First-principles data

AM05 run on lithium aluminum tetrafluoride (R-3m), P = 2.5 GPa finished: volume = 9.4 Å3/atom
PBEsol run on Ag₂Cs₂Te₄Ti (P4₂/mcm) (remark: doubtful) finished: directionally averaged hole effective mass (harmonic mean) = 0.386 m_0
PBEsol run on ordered AlP₀.₈As₀.₂ (Imm2), ε_[100] = -1%, uniaxial finished: directionally averaged hole effective mass (harmonic mean) = 0.425 m_0, strain energy Es = 0.816 meV atom⁻¹, σ (uniaxial, tension positive) = -1.218 GPa
PBEsol run on A15 GeTa₃ finished: density of states within about 0.2 eV of the Fermi energy = 1.089 states/eV per atom